Within r²SCAN on HSE06 geometries, In_P in zinc-blende indium monophosphide (F-43m) (charge +1, spin 3/2, about Td symmetry, nucleus: P with 4 In at 2.55 to 2.56 Å, 8.38 Å from the atom with the most spin, mean of 12 alike) (remark: the isotropic part lacks core polarization) is found to have a ³¹P Fermi contact hyperfine constant of 8.17 MHz and a dipolar ³¹P hyperfine coupling T (A∥ = A_iso + 2T) of 1.90 MHz.
The V_C-P_Si complex in zinc-blende carborundum (3C polytype, charge +2, spin 1/2, about C3v symmetry, nucleus: P with 3 C at 1.82 Å, part of the defect and with the most spin) was studied in r²SCAN on HSE06 geometries (remark: the isotropic part lacks core polarization), where its ³¹P Fermi contact hyperfine constant equals 1076 MHz and its dipolar ³¹P hyperfine coupling T (A∥ = A_iso + 2T) equals 139 MHz.